When Y–O bond cleavage in Y(OH)2(H2O)-OY(OH)2(H2O) (a cluster model of Y2O3) by HF2⁻ in aqueous solution (with 3 extra explicit water molecules and 1 M etchant, route where the new group first attaches to the metal) is calculated with LC-ωPBE-D3(BJ)/SMD//B3LYP-D4 (remark: this method missed its lab check; includes the metal's uptake of water; the metal may hold too few waters; forms with a further bridge, which can be much lower, were left out), the Gibbs free energy of association of the separated reactants into the reactant complex at 25 °C is -56.7 kJ mol⁻¹, the Gibbs free energy change at 25 °C from the separated reactants to transition state 1 (Y-F bond-forming step) is -37.4 kJ mol⁻¹, the free energy of intermediate 1 (bond not yet cleaved, new ligand other than water bound to the metal) at 25 °C with respect to the separated reactants is -97.7 kJ mol⁻¹, the ΔG_TS2 relative to the free reactants (Y-F bond forming, T = 25 °C) is -61.0 kJ mol⁻¹, the relative Gibbs energy ΔG of INT2 (bond uncleaved, incoming non-water group bound to the metal, 25 °C, separated reactants as zero) is -120.0 kJ mol⁻¹ and the Gibbs free energy of TS3 (Y-O bond cleavage) relative to the separated reactants at 25 °C is -78.9 kJ mol⁻¹. We ran ωB97M-V/C-PCM//B3LYP-D4 on the wet-etch step in which aqueous HF and H3O⁺ together break the Ge-O bond of the SiGe oxide model Ge(OH)3-OSi(OH)3 (associative mechanism, 3 additional explicit waters, preformed etchant complex at 1 mol/L) (remark: this method missed its lab check) and found that its Gibbs free energy of association of the separated reactants into the reactant complex at 25 °C is 29.3 kJ mol⁻¹, its Gibbs free energy of the first transition state (Ge-F bond formation and H transfer) relative to the separated reactants at 25 °C is 31.8 kJ mol⁻¹, its Gibbs free energy of the first intermediate (adduct) relative to the separated reactants at 25 °C is 21.2 kJ mol⁻¹, its relative Gibbs energy of TS2 (hydrogen transfer, 25 °C, separated reactants as zero) is 27.2 kJ mol⁻¹, its Gibbs free energy of the second intermediate (adduct) relative to the separated reactants at 25 °C is 19.4 kJ mol⁻¹ and its Gibbs free energy of TS3 (Ge-O bond cleavage) relative to the separated reactants at 25 °C is 21.0 kJ mol⁻¹. When the aqueous cleavage of the Si-O bond of Si(OH)2-O in the ring Si(OH)2O(Si(OH)2O)3 (a cluster model of SiO2) by water (3 further explicit waters, in pure water, associative path) is calculated with r2SCAN-D4/SMD//B3LYP-D4 (remark: this method missed its lab check), the Gibbs free energy of association of the separated reactants into the reactant complex at 25 °C is -17.7 kJ mol⁻¹, the Gibbs free energy change at 25 °C from the separated reactants to transition state 1 (Si-O bond-forming step) is 37.7 kJ mol⁻¹, the Gibbs free energy of the first intermediate (adduct) relative to the separated reactants at 25 °C is 31.4 kJ mol⁻¹, the Gibbs free energy of the second intermediate (adduct) relative to the separated reactants at 25 °C is 57.0 kJ mol⁻¹, the free energy of the H-transfer transition state TS3 relative to the isolated reactants at 25 °C is 61.7 kJ mol⁻¹ and the ΔG(INT3, adduct) vs. separated reactants at 25 °C is 58.2 kJ mol⁻¹. When the aqueous cleavage of the Si-O bond of Si(OSi(OH)3)2(OH)-OSi(OH)3 (a cluster model of SiO2) by water (neat H₂O, associative path, 3 added explicit H₂O) is calculated with ωB97M-V/SMD//B3LYP-D4 (remark: this method missed its lab check), the Gibbs free energy of association of the separated reactants into the reactant complex at 25 °C is 1.9 kJ mol⁻¹, the relative Gibbs energy of the intermediate adduct (25 °C, separated reactants taken as zero) is 72.5 kJ mol⁻¹, the G(TS2) − G(separated reactants) for Si–O bond breaking with H transfer at 25 °C is 79.8 kJ mol⁻¹ and the product-complex free energy at 25 °C, referenced to the free reactants is 21.7 kJ mol⁻¹. When the aqueous oxidation of the Si-Ge bond of SiH(SiH3)2-GeH3 (a cluster model of SiGe) by H2O2 (3 further explicit waters, etchant at 1 mol/L, multistep oxidation) is calculated with ωB97M-V/SMD//B3LYP-D4 (remark: this method missed its lab check), the Gibbs free energy of association of the separated reactants into the reactant complex at 25 °C is 32.2 kJ mol⁻¹, the relative Gibbs energy of the intermediate adduct (25 °C, separated reactants taken as zero) is 107.2 kJ mol⁻¹, the Gibbs energy of the second transition state relative to the separated reactants (Ge-O forms, Si-Ge breaks, O-O breaks and 2 H transfers, 25 °C) is 137.7 kJ/mol and the product-complex free energy at 25 °C, referenced to the free reactants is -381.1 kJ mol⁻¹. We ran r2SCAN-D4/SMD//B3LYP-D4 on Si–O bond cleavage in SiH(OSiH3)2–OSiH3 (HSQ cluster model) by H2O in aqueous solution (neat H₂O, associative path, 3 added explicit H₂O) (remark: this method missed its lab check) and found that its Gibbs free energy of association of the separated reactants into the reactant complex at 25 °C is 24.6 kJ mol⁻¹, its Gibbs free energy change at 25 °C from the separated reactants to transition state 1 (Si-O bond-forming step) is 56.6 kJ mol⁻¹, its Gibbs free energy of the first intermediate (adduct) relative to the separated reactants at 25 °C is 54.1 kJ mol⁻¹, its Gibbs free energy of the second intermediate (adduct) relative to the separated reactants at 25 °C is 72.0 kJ mol⁻¹ and its product-complex free energy at 25 °C, referenced to the free reactants is 26.4 kJ mol⁻¹. We ran ωB97M-V/C-PCM//B3LYP-D4 on the aqueous cleavage of the Si-C bond of SiF3-CH2SiH3 (a cluster model of SiC or SiCO) by HF (3 further explicit waters, etchant at 1 mol/L, associative path) (remark: this method missed its lab check) and found that its Gibbs free energy of association of the separated reactants into the reactant complex at 25 °C is 35.1 kJ mol⁻¹, its Gibbs free energy of the first transition state (Si-F bond formation and H transfer) relative to the separated reactants at 25 °C is 48.1 kJ mol⁻¹, its relative Gibbs energy of the intermediate adduct (25 °C, separated reactants taken as zero) is 29.1 kJ mol⁻¹, its Gibbs energy of the second transition state relative to the separated reactants (Si-O forms, Si-C breaks and 2 H transfers, 25 °C) is 147.7 kJ/mol and its product-complex free energy at 25 °C, referenced to the free reactants is -52.4 kJ mol⁻¹. We ran ωB97M-V/C-PCM//B3LYP-D4 on Si–Ge bond oxidation in Si(GeH3)3-GeH3 (SiGe model cluster) by aqueous HO2⁻ (stepwise oxidation mechanism, 3 additional explicit waters, etchant concentration 1 mol/L) (remark: this method missed its lab check) and found that its Gibbs free energy of association of the separated reactants into the reactant complex at 25 °C is 30.1 kJ mol⁻¹, its Gibbs free energy change at 25 °C from the separated reactants to transition state 1 (Si-O bond-forming step) is 31.4 kJ mol⁻¹, its relative Gibbs energy of the intermediate adduct (25 °C, separated reactants taken as zero) is 10.3 kJ mol⁻¹, its relative Gibbs energy of TS2 at 25 °C (forming Ge–O, breaking Si–Ge and O–O, separated reactants = 0) is 65.3 kJ mol⁻¹ and its product-complex free energy at 25 °C, referenced to the free reactants is -398.5 kJ mol⁻¹. When the aqueous-phase reaction of the F⁻ ion with the hydrogen-terminated Si10 cage that cleaves the SiF2-Si bond at an edge site representing the (100) surface (3 additional explicit water molecules, 1 M etchant, associative mechanism) is calculated with LC-ωPBE-D3(BJ)/SMD//B3LYP-D4 (remark: this method missed its lab check), the Gibbs free energy of association of the separated reactants into the reactant complex at 25 °C is 36.0 kJ mol⁻¹, the Gibbs free energy of the first intermediate (adduct) relative to the separated reactants at 25 °C is -0.4 kJ mol⁻¹, the Gibbs energy of the second transition state relative to the separated reactants (Si-O forms and Si-Si breaks, 25 °C) is 66.8 kJ/mol, the Gibbs energy of the 2nd intermediate with respect to the infinitely separated reactants at 25 °C (bond ruptured, new group attached to the centre) is 49.8 kJ mol⁻¹, the free energy of the H-transfer transition state TS3 relative to the isolated reactants at 25 °C is 47.7 kJ mol⁻¹ and the product-complex free energy at 25 °C, referenced to the free reactants is -84.1 kJ mol⁻¹. We ran r2SCAN-D4/SMD//B3LYP-D4 on the attack of H3PO4 in water that splits the In–O bond of the anionic indium silicate model cluster [In(OH)3–OSi(OH)3]⁻ (with 3 extra explicit water molecules and 1 M etchant, route where the new group first attaches to the metal) (remark: this method missed its lab check; includes the metal's uptake of water; the metal may hold too few waters; forms with a further bridge, which can be much lower, were left out) and found that its Gibbs free energy of association of the separated reactants into the reactant complex at 25 °C is -64.8 kJ mol⁻¹, its free energy of intermediate 1 (bond not yet cleaved, new ligand other than water bound to the metal) at 25 °C with respect to the separated reactants is -80.9 kJ mol⁻¹, its relative Gibbs energy of TS2 (hydrogen transfer, 25 °C, separated reactants as zero) is -67.3 kJ mol⁻¹, its relative Gibbs energy ΔG of INT2 (bond uncleaved, incoming non-water group bound to the metal, 25 °C, separated reactants as zero) is -69.5 kJ mol⁻¹, its Gibbs free energy of TS3 (In-O bond cleavage) relative to the separated reactants at 25 °C is -45.5 kJ mol⁻¹ and its product-complex free energy at 25 °C, referenced to the free reactants is -57.1 kJ mol⁻¹. When the aqueous cleavage of the Si-Si bond of SiH(SiH3)2-SiH3 (a cluster model of silicon) by HF2⁻ (3 further explicit waters, etchant at 1 mol/L, associative path) is calculated with LC-ωPBE-D3(BJ)/SMD//B3LYP-D4 (remark: this method missed its lab check), the Gibbs free energy of association of the separated reactants into the reactant complex at 25 °C is 31.5 kJ mol⁻¹, the Gibbs free energy of the first transition state (Si-F bond formation and 2 H transfers) relative to the separated reactants at 25 °C is 79.9 kJ mol⁻¹, the relative Gibbs energy of the intermediate adduct (25 °C, separated reactants taken as zero) is 77.5 kJ mol⁻¹, the Gibbs energy ΔG of the second TS (silicon–silicon bond cleavage and hydrogen transfer) relative to the separate reactants at 25 °C is 127.4 kJ mol⁻¹ and the product-complex free energy at 25 °C, referenced to the free reactants is -31.6 kJ mol⁻¹. We ran DLPNO-CCSD(T)/CBS//B3LYP-D4 plus ωB97M-V/SMD solvation on the breaking of the silicon-silicon bond in SiH2(OH)-SiH(SiH3)2 (a molecular model of silicon) by liquid water (direct reaction in pure water with 3 more waters included explicitly, no intermediate adduct) (remark: this method missed its lab check) and found that its Gibbs free energy of association of the separated reactants into the reactant complex at 25 °C is 16.2 kJ mol⁻¹, its free-energy barrier from the infinitely separated reactants to the first TS at 25 °C (Si–O bond formation, Si–Si bond rupture and H transfer) is 95.1 kJ mol⁻¹, its ΔG(INT) relative to isolated reactants (bond cleaved, new group on central atom, T = 25 °C) is 70.8 kJ mol⁻¹, its relative Gibbs energy of TS2 (hydrogen transfer, 25 °C, separated reactants as zero) is 70.9 kJ mol⁻¹ and its product-complex free energy at 25 °C, referenced to the free reactants is -74.6 kJ mol⁻¹. When the Ge-Ge bond oxidation by aqueous H2SO5 in wet etching of germanium (modeled as a GeH2(GeH3)-GeH3 cluster) (3 extra explicit H2O, preassociated etchant at 1 mol/L, concerted oxidation) is calculated with PBE0-D3(BJ)/SMD//B3LYP-D4 (remark: this method missed its lab check), the Gibbs free energy of association of the separated reactants into the reactant complex at 25 °C is 27.5 kJ mol⁻¹, the Gibbs energy of the transition state relative to the separated reactants (2 Ge-O bonds form, Ge-Ge breaks and O-O breaks, 25 °C) is 118.2 kJ/mol and the product-complex free energy at 25 °C, referenced to the free reactants is -341.4 kJ mol⁻¹. We ran PBE0-D3(BJ)/SMD//B3LYP-D4 on the aqueous cleavage of the Si-Si bond of Si(SiH3)(OH)2-SiH3 (a cluster model of silicon) by HF2⁻ (3 further explicit waters, etchant at 1 mol/L, associative path) (remark: this method missed its lab check) and found that its Gibbs free energy of association of the separated reactants into the reactant complex at 25 °C is 8.5 kJ mol⁻¹, its Gibbs free energy of the first transition state (Si-F bond formation and 2 H transfers) relative to the separated reactants at 25 °C is 47.9 kJ mol⁻¹, its Gibbs free energy of the first intermediate (adduct) relative to the separated reactants at 25 °C is 35.8 kJ mol⁻¹, its relative Gibbs energy of TS2 (Si-Si cleavage, 25 °C, separated reactants = 0) is 52.2 kJ mol⁻¹, its Gibbs energy of the 2nd intermediate with respect to the infinitely separated reactants at 25 °C (bond ruptured, new group attached to the centre) is 35.1 kJ mol⁻¹ and its product-complex free energy at 25 °C, referenced to the free reactants is -89.0 kJ mol⁻¹. We ran PBE0-D3(BJ)/SMD//B3LYP-D4 on the aqueous cleavage of the Si-O bond of Si(OSi(OH)3)(OH)2-OSi(OH)3 (a cluster model of SiO2) by F⁻ (3 further explicit waters, etchant at 1 mol/L, associative path) (remark: this method missed its lab check) and found that its Gibbs free energy of association of the separated reactants into the reactant complex at 25 °C is -19.9 kJ mol⁻¹, its Gibbs free energy change at 25 °C from the separated reactants to transition state 1 (Si-F bond-forming step) is 30.6 kJ mol⁻¹, its relative Gibbs energy of the intermediate adduct (25 °C, separated reactants taken as zero) is 8.7 kJ mol⁻¹, its Gibbs free energy of TS2 (Si–O bond cleavage) relative to the separated reactants at 25 °C is 43.3 kJ mol⁻¹ and its product-complex free energy at 25 °C, referenced to the free reactants is 4.5 kJ mol⁻¹. We ran ωB97M-V/SMD//B3LYP-D4 on the aqueous cleavage of the Si-O bond of Si(OH)3-OHf(OH)3 (a cluster model of a silicate of Hf) by OH⁻ (3 further explicit waters, etchant at 1 mol/L, associative path) (remark: this method missed its lab check; includes the metal's uptake of water; the metal may hold too few waters; forms with a further bridge, which can be much lower, were left out) and found that its Gibbs free energy of association of the separated reactants into the reactant complex at 25 °C is -87.8 kJ mol⁻¹, its Gibbs free energy change at 25 °C from the separated reactants to transition state 1 (Si-O bond-forming step) is -9.2 kJ mol⁻¹, its Gibbs free energy of the first intermediate (adduct) relative to the separated reactants at 25 °C is -18.1 kJ mol⁻¹, its Gibbs free energy of the second intermediate (adduct) relative to the separated reactants at 25 °C is -40.5 kJ mol⁻¹, its Gibbs free energy of TS3 (Si-O bond cleavage) relative to the separated reactants at 25 °C is -28.7 kJ mol⁻¹ and its product-complex free energy at 25 °C, referenced to the free reactants is -70.5 kJ mol⁻¹. We ran ωB97M-V/C-PCM//B3LYP-D4 on the aqueous cleavage of the Si-P bond of SiH2(OH)-PH2 (a cluster model of phosphorus-doped silicon) by F⁻ (3 further explicit waters, etchant at 1 mol/L, associative path) (remark: this method missed its lab check) and found that its Gibbs free energy of association of the separated reactants into the reactant complex at 25 °C is 18.8 kJ mol⁻¹, its Gibbs free energy change at 25 °C from the separated reactants to transition state 1 (Si-F bond-forming step) is 36.9 kJ mol⁻¹, its Gibbs free energy of the first intermediate (adduct) relative to the separated reactants at 25 °C is 21.8 kJ mol⁻¹, its Gibbs free energy of TS2 (Si–P bond cleavage) relative to the separated reactants at 25 °C is 29.3 kJ mol⁻¹, its Gibbs energy of the 2nd intermediate with respect to the infinitely separated reactants at 25 °C (bond ruptured, new group attached to the centre) is 19.1 kJ mol⁻¹ and its free energy of the H-transfer transition state TS3 relative to the isolated reactants at 25 °C is 21.7 kJ mol⁻¹. We ran PBE0-D3(BJ)/SMD//B3LYP-D4 on the aqueous cleavage of the Si-Br bond of Si(SiH3)3-Br (a cluster model of silicon after a halogen's etch) by water (helped by NH4⁺) (3 additional explicit water molecules, 1 M etchant, associative mechanism) (remark: this method missed its lab check) and found that its Gibbs free energy of association of the separated reactants into the reactant complex at 25 °C is 33.5 kJ mol⁻¹, its Gibbs free energy change at 25 °C from the separated reactants to transition state 1 (Si-O bond-forming step) is 39.0 kJ mol⁻¹, its relative Gibbs energy of the intermediate adduct (25 °C, separated reactants taken as zero) is 25.7 kJ mol⁻¹, its G(TS2) − G(separated reactants) for Si–Br bond breaking with H transfer at 25 °C is 25.3 kJ mol⁻¹ and its product-complex free energy at 25 °C, referenced to the free reactants is 5.5 kJ mol⁻¹. When the aqueous cleavage of the Si-N bond of Si(NH2)(OH)2-NH2 (a cluster model of silicon nitride) by water (helped by H3PO4) (3 further explicit waters, etchant at 1 mol/L, associative path) is calculated with LC-ωPBE-D3(BJ)/SMD//B3LYP-D4 (remark: this method missed its lab check), the Gibbs free energy of association of the separated reactants into the reactant complex at 25 °C is -15.2 kJ mol⁻¹, the Gibbs free energy change at 25 °C from the separated reactants to transition state 1 (Si-O bond-forming step) is 1.3 kJ mol⁻¹, the Gibbs free energy of the first intermediate (adduct) relative to the separated reactants at 25 °C is -14.5 kJ mol⁻¹, the relative Gibbs energy of TS2 (hydrogen transfer, 25 °C, separated reactants as zero) is -11.9 kJ mol⁻¹, the Gibbs free energy of the second intermediate (adduct) relative to the separated reactants at 25 °C is -18.5 kJ mol⁻¹ and the Gibbs free energy of TS3 (2 H transfers) relative to the separated reactants at 25 °C is -11.5 kJ mol⁻¹. When the aqueous cleavage of the Si-O bond of Si(OSiH3)3-OSiH3 (a cluster model of SiO2) by HF with H3O⁺ (3 further explicit waters, etchant at 1 mol/L, its parts already together, associative path) is calculated with ωB97M-V/C-PCM//B3LYP-D4 (remark: this method missed its lab check), the Gibbs free energy of association of the separated reactants into the reactant complex at 25 °C is 44.7 kJ mol⁻¹, the Gibbs free energy of the first transition state (Si-F bond formation and 2 H transfers) relative to the separated reactants at 25 °C is 85.0 kJ mol⁻¹, the Gibbs free energy of the first intermediate (adduct) relative to the separated reactants at 25 °C is 94.3 kJ mol⁻¹, the Gibbs free energy of the second intermediate (adduct) relative to the separated reactants at 25 °C is 61.1 kJ mol⁻¹ and the product-complex free energy at 25 °C, referenced to the free reactants is 30.5 kJ mol⁻¹. We ran r2SCAN-D4/SMD//B3LYP-D4 on the aqueous cleavage of the Si-N bond of Si(NHSiH3)2F-NHSiH3 (a cluster model of silicon nitride) by water (3 further explicit waters, in pure water, associative path) (remark: this method missed its lab check) and found that its Gibbs free energy of association of the separated reactants into the reactant complex at 25 °C is 18.0 kJ mol⁻¹, its Gibbs free energy change at 25 °C from the separated reactants to transition state 1 (Si-O bond-forming step) is 39.1 kJ mol⁻¹, its Gibbs free energy of the first intermediate (adduct) relative to the separated reactants at 25 °C is 27.4 kJ mol⁻¹, its G(TS2, 3 H transfers) − G(separated reactants) at 25 °C is 51.4 kJ mol⁻¹, its Gibbs free energy of the second intermediate (adduct) relative to the separated reactants at 25 °C is 6.9 kJ mol⁻¹ and its Gibbs free energy of TS3 (Si-N bond cleavage) relative to the separated reactants at 25 °C is 8.1 kJ mol⁻¹. When the aqueous oxidation of the Ga-As bond of Ga(OH)2(H2O)-AsH2 (a cluster model of GaAs) by H2O2 (1 further explicit water, etchant at 1 mol/L, multistep oxidation) is calculated with ωB97M-V/SMD//B3LYP-D4 (remark: this method missed its lab check; includes the metal's uptake of water; the metal may hold too few waters), the Gibbs free energy of association of the separated reactants into the reactant complex at 25 °C is 7.7 kJ mol⁻¹, the Gibbs energy of the intermediate relative to the separated reactants (with the bond whole and no new group other than water on the metal after the oxidant has split, 25 °C) is -273.8 kJ/mol and the product-complex free energy at 25 °C, referenced to the free reactants is -310.6 kJ mol⁻¹. We ran r2SCAN-D4/SMD//B3LYP-D4 on the wet chemical oxidation of the Si-Si bond of SiH2(OH)-SiH3 (Si cluster model) with aqueous H2O2 (stepwise oxidation mechanism, 3 additional explicit waters, etchant concentration 1 mol/L) (remark: this method missed its lab check) and found that its Gibbs free energy of association of the separated reactants into the reactant complex at 25 °C is 16.4 kJ mol⁻¹, its Gibbs free energy of the first transition state (Si-O bond formation and 2 H transfers) relative to the separated reactants at 25 °C is 58.1 kJ mol⁻¹, its Gibbs free energy of the first intermediate (adduct) relative to the separated reactants at 25 °C is 55.5 kJ mol⁻¹, its G(TS2, 2 H transfers) − G(separated reactants) at 25 °C is 57.2 kJ mol⁻¹, its Gibbs free energy of the second intermediate (adduct) relative to the separated reactants at 25 °C is 34.2 kJ mol⁻¹ and its Gibbs energy of the third transition state relative to the separated reactants (Si-O forms, Si-Si breaks, O-O breaks and H transfer, 25 °C) is 42.5 kJ/mol. We ran LC-ωPBE-D3(BJ)/SMD//B3LYP-D4 on the aqueous cleavage of the Si-O bond of Si(OH)3-OSn(OH)3 (a cluster model of a silicate of Sn) by F⁻ (3 further explicit waters, etchant at 1 mol/L, associative path) (remark: this method missed its lab check; includes the metal's uptake of water; the metal may hold too few waters; forms with a further bridge, which can be much lower, were left out) and found that its Gibbs free energy of association of the separated reactants into the reactant complex at 25 °C is -47.8 kJ mol⁻¹, its Gibbs free energy change at 25 °C from the separated reactants to transition state 1 (Si-F bond-forming step) is 5.9 kJ mol⁻¹, its Gibbs free energy of the first intermediate (adduct) relative to the separated reactants at 25 °C is 2.4 kJ mol⁻¹, its G(TS2, 2 H transfers) − G(separated reactants) at 25 °C is 12.3 kJ mol⁻¹, its Gibbs free energy of the second intermediate (adduct) relative to the separated reactants at 25 °C is -20.7 kJ mol⁻¹ and its Gibbs free energy of TS3 (Si-O bond cleavage) relative to the separated reactants at 25 °C is -6.6 kJ mol⁻¹.